Computed values

* CoPt8 in I4/mmm: DFT (r2SCAN) volume 15 Å³/atom
* IrAl3 in Cmcm, (010) surface, 9.5 Å film: DFT (r2SCAN) work function 4.5 eV